Simulation summary

| formula | system | functional | remark | result |
|---|---|---|---|---|
| the reaction dmpd* + O* → CH3C(CH)CHC(CH2)CH3* + OH* on Ru(10-15) | dmpd: 2,4-dimethylpentadienyl | RPBE//rev-vdW-DF2 | not checked against measurements | energy change of the surface reaction, each species adsorbed on its own 0.96 eV |
| 0.50 ML O/Mo(110) in the (2×1) phase (3-fold hollow sites) | reaction Hf(NMe2)4 → C8H23HfN4* + H* (by C-H scission, on the surface's metal atoms; Hf(NMe2)4 = tetrakis(dimethylamido)hafnium), 1.12 nm² cell | rev-vdW-DF2//r2SCAN+rVV10 | not checked against measurements; other bonds change too | energy of the adsorbed products relative to the separated reactants, with surface annealing -2.42 eV |